{"compound": "SiGeC2", "space_group": "Ama2", "method": "rSCAN", "remark": "doubtful: it includes the strain energy of another functional's geometry", "mixing enthalpy with respect to Ama2 SiC and Ama2 GeC [meV per atom]": 50.4}